First-principles data

Calculations on the C(O)–Sc(Hf) center in polar orthorhombic HfO₂ (Pca2₁) (charge 0, spin 1/2, on the O site with 3 Hf at a mean 2.10 Å, about C1 symmetry, nucleus: O with 2 Hf at 2.00 to 2.05 Å and 1 Sc at 2.31 Å, 2.86 Å from the atom with the most spin) with HSE06 (remark: this charge is never the stable one; the electron may be partly the host's own) yield a ¹⁷O A-tensor eigenvalue of smallest magnitude of -4.64 MHz, a principal component of A(¹⁷O) with the second-largest magnitude of -4.78 MHz, a ¹⁷O A-tensor eigenvalue of largest magnitude of -16.2 MHz and a core correction A1c to the ¹⁷O Fermi-contact hyperfine coupling of 2.91 MHz.
With HSE06, we obtain for Si on Zr's site next to Ti on Zr's site in monoclinic ZrO2 (P21/c) (charge -1, spin 1/2, about C1 symmetry, nucleus: O with 1 Si at 1.65 Å, 1 Ti at 2.03 Å and 1 Zr at 2.10 Å, 2.03 Å from the atom with the most spin) a ¹⁷O A-tensor eigenvalue of smallest magnitude of 0.54 MHz, a principal component of A(¹⁷O) with the second-largest magnitude of 3.56 MHz, a ¹⁷O A-tensor eigenvalue of largest magnitude of 3.96 MHz and a core correction A1c to the ¹⁷O Fermi-contact hyperfine coupling of -0.39 MHz.
With HSE06, we obtain for the point defect Ir(Al) in alpha-Al₂O₃ (R3̄c) (charge -2, spin 1, about C3 symmetry, nucleus: O with 4 Al at 1.80 to 2.08 Å, 4.25 Å from the atom with the most spin, mean of 3 alike) (remark: this charge is never the stable one) a ¹⁷O A-tensor eigenvalue of smallest magnitude of -1.92 MHz, a principal component of A(¹⁷O) with the second-largest magnitude of -1.99 MHz, a ¹⁷O A-tensor eigenvalue of largest magnitude of -2.80 MHz and a core correction A1c to the ¹⁷O Fermi-contact hyperfine coupling of 0.11 MHz.
Calculations on Os on Ti's site in tetragonal SrTiO3 (I4/mcm) (charge 0, spin 1, about C1 symmetry, nucleus: O with 1 Ti at 1.89 Å, 1 Os at 2.00 Å and 3 Sr at 2.74 to 2.80 Å, 2.0 Å from the atom with the most spin) with HSE06 (remark: some of the distortion may be the host's own) yield a ¹⁷O A-tensor eigenvalue of smallest magnitude of 2.07 MHz, a principal component of A(¹⁷O) with the second-largest magnitude of 3.78 MHz, a ¹⁷O A-tensor eigenvalue of largest magnitude of -4.73 MHz and a core correction A1c to the ¹⁷O Fermi-contact hyperfine coupling of 1.87 MHz.
With HSE06, we obtain for the W(In)–V(In) center in bixbyite In₂O₃ (charge +1, spin 1/2, on the In site with 6 O at a mean 2.18 Å and the In site with 6 O at a mean 2.19 Å, about C1 symmetry, nucleus: O with 3 In at 2.16 to 2.30 Å, with the most spin) (remark: this charge is never the stable one) a ¹⁷O A-tensor eigenvalue of smallest magnitude of 83.8 MHz, a principal component of A(¹⁷O) with the second-largest magnitude of 84.4 MHz, a ¹⁷O A-tensor eigenvalue of largest magnitude of -302 MHz and a core correction A1c to the ¹⁷O Fermi-contact hyperfine coupling of 111 MHz.
Calculations on the point defect Fe(Hf) in tetragonal HfSiO₄ (I4₁/amd) (charge 0, spin 3, about C1 symmetry, nucleus: O with 1 Si at 1.63 Å, 1 Fe at 2.11 Å and 1 Hf at 2.26 Å, 2.11 Å from the atom with the most spin) with HSE06 (remark: the ground state is unsure) yield a ¹⁷O A-tensor eigenvalue of smallest magnitude of -9.62 MHz, a principal component of A(¹⁷O) with the second-largest magnitude of -11.5 MHz, a ¹⁷O A-tensor eigenvalue of largest magnitude of -15.3 MHz and a core correction A1c to the ¹⁷O Fermi-contact hyperfine coupling of 1.69 MHz.
With HSE06, we obtain for the Hf(Ga)–Li(Ga) center in beta-Ga₂O₃ (C2/m) (charge 0, spin 1/2, on the Ga site with 6 O at a mean 2.00 Å and the Ga site with 6 O at a mean 2.00 Å, about C1 symmetry, nucleus: O with 2 Ga at 1.80 to 1.81 Å and 1 Li at 1.98 Å, 2.91 Å from the atom with the most spin) a ¹⁷O A-tensor eigenvalue of smallest magnitude of -2.67 MHz, a principal component of A(¹⁷O) with the second-largest magnitude of -2.88 MHz, a ¹⁷O A-tensor eigenvalue of largest magnitude of -20.6 MHz and a core correction A1c to the ¹⁷O Fermi-contact hyperfine coupling of 4.75 MHz.
With HSE06, we obtain for the Zr(Si)–Cuᵢ center in low quartz (SiO₂) (charge +2, spin 1/2, about C1 symmetry, nucleus: O with 2 Si at 1.64 to 1.66 Å and 1 Cu at 2.28 Å, 2.28 Å from the atom with the most spin) a ¹⁷O A-tensor eigenvalue of smallest magnitude of -10.6 MHz, a principal component of A(¹⁷O) with the second-largest magnitude of -10.7 MHz, a ¹⁷O A-tensor eigenvalue of largest magnitude of -26.0 MHz and a core correction A1c to the ¹⁷O Fermi-contact hyperfine coupling of 3.52 MHz.
With HSE06, we obtain for the point defect Pt(Hf) in HfZrO₄ (Pc) (polar orthorhombic phase, Hf and Zr in alternate (001) planes, charge +1, spin 1/2, about C1 symmetry, nucleus: O with 1 Pt at 1.97 Å and 2 Zr at 2.06 to 2.22 Å, 2.91 Å from the atom with the most spin) a ¹⁷O A-tensor eigenvalue of smallest magnitude of -0.30 MHz, a principal component of A(¹⁷O) with the second-largest magnitude of -1.08 MHz, a ¹⁷O A-tensor eigenvalue of largest magnitude of -17.3 MHz and a core correction A1c to the ¹⁷O Fermi-contact hyperfine coupling of 3.74 MHz.
With HSE06, we obtain for Cu on Ge's site in rutile GeO2 (P42/mnm) (charge +1, spin 2, about C2v symmetry, nucleus: O with 3 Ge at 1.86 to 1.93 Å, 4.45 Å from the atom with the most spin, mean of 4 alike) a ¹⁷O A-tensor eigenvalue of smallest magnitude of 0.56 MHz, a principal component of A(¹⁷O) with the second-largest magnitude of 0.62 MHz, a ¹⁷O A-tensor eigenvalue of largest magnitude of -3.56 MHz and a core correction A1c to the ¹⁷O Fermi-contact hyperfine coupling of 1.02 MHz.
With HSE06, we obtain for the point defect Mn(La) in A-type La₂O₃ (charge 0, spin 2, about C1 symmetry, nucleus: O with 1 Mn at 1.93 Å and 3 La at 2.40 to 2.43 Å, 1.93 Å from the atom with the most spin) a ¹⁷O A-tensor eigenvalue of smallest magnitude of -1.14 MHz, a principal component of A(¹⁷O) with the second-largest magnitude of -3.46 MHz, a ¹⁷O A-tensor eigenvalue of largest magnitude of 3.76 MHz and a core correction A1c to the ¹⁷O Fermi-contact hyperfine coupling of 0.27 MHz.
With HSE06, we obtain for the N(O)–N(O) center in monoclinic InGaZnO₄ (P2/m) (Ga and Zn ordered in rows, charge -1, spin 1/2, on the O site with 2 Ga and 2 Zn at a mean 2.03 Å and the O site with 2 Ga and 2 Zn at a mean 2.03 Å, about C1 symmetry, nucleus: O with 2 Ga at 1.87 to 2.19 Å and 2 Zn at 1.97 Å, 2.77 Å from the atom with the most spin) a ¹⁷O A-tensor eigenvalue of smallest magnitude of -7.97 MHz, a principal component of A(¹⁷O) with the second-largest magnitude of -8.18 MHz, a ¹⁷O A-tensor eigenvalue of largest magnitude of -24.9 MHz and a core correction A1c to the ¹⁷O Fermi-contact hyperfine coupling of 4.25 MHz.
Calculations on the Al(Si)–Hᵢ center in zircon-type ZrSiO₄ (charge +1, spin 1/2, about C1 symmetry, nucleus: O with 1 Al at 1.81 Å and 2 Zr at 2.23 to 2.34 Å, with the most spin) with HSE06 yield a ¹⁷O A-tensor eigenvalue of smallest magnitude of 75.8 MHz, a principal component of A(¹⁷O) with the second-largest magnitude of 77.8 MHz, a ¹⁷O A-tensor eigenvalue of largest magnitude of -299 MHz and a core correction A1c to the ¹⁷O Fermi-contact hyperfine coupling of 106 MHz.
Calculations on the Ag(Zn)–Si(Zn) center in ZnO (charge +2, spin 1/2, about C1 symmetry, nucleus: O with 3 Zn at 1.95 to 2.00 Å and 1 Ag at 2.13 Å, 2.13 Å from the atom with the most spin) with HSE06 yield a ¹⁷O A-tensor eigenvalue of smallest magnitude of -10.4 MHz, a principal component of A(¹⁷O) with the second-largest magnitude of -10.6 MHz, a ¹⁷O A-tensor eigenvalue of largest magnitude of -132 MHz and a core correction A1c to the ¹⁷O Fermi-contact hyperfine coupling of 35.0 MHz.
Calculations on the N(O)–Y(Ti) center in anatase (TiO₂) (charge -1, spin 1/2, about C2v symmetry, nucleus: O with 3 Ti at 1.92 to 1.99 Å, 2.7 Å from the atom with the most spin, mean of 4 alike) with HSE06 (remark: this charge is never the stable one) yield a ¹⁷O A-tensor eigenvalue of smallest magnitude of -6.06 MHz, a principal component of A(¹⁷O) with the second-largest magnitude of -6.22 MHz, a ¹⁷O A-tensor eigenvalue of largest magnitude of -25.5 MHz and a core correction A1c to the ¹⁷O Fermi-contact hyperfine coupling of 5.31 MHz.
With HSE06, we obtain for the Si(Y)–V(Y) center in bixbyite Y₂O₃ (charge -1, spin 1/2, on the Y site with 6 O at a mean 2.28 Å and the Y site with 6 O at a mean 2.28 Å, about C1 symmetry, nucleus: O with 2 Y at 2.19 to 2.21 Å, with the most spin) (remark: this charge is never the stable one) a ¹⁷O A-tensor eigenvalue of smallest magnitude of 89.9 MHz, a principal component of A(¹⁷O) with the second-largest magnitude of 93.0 MHz, a ¹⁷O A-tensor eigenvalue of largest magnitude of -295 MHz and a core correction A1c to the ¹⁷O Fermi-contact hyperfine coupling of 110 MHz.
Calculations on Os on Mg's site in MgO (Fm-3m) (charge +2, spin 1, about D4h symmetry, nucleus: O with 1 Os at 2.05 Å and 5 Mg at 2.14 to 2.21 Å, 2.05 Å from the atom with the most spin, mean of 4 alike) with HSE06 yield a ¹⁷O A-tensor eigenvalue of smallest magnitude of 2.34 MHz, a principal component of A(¹⁷O) with the second-largest magnitude of 3.44 MHz, a ¹⁷O A-tensor eigenvalue of largest magnitude of -10.5 MHz and a core correction A1c to the ¹⁷O Fermi-contact hyperfine coupling of 2.38 MHz.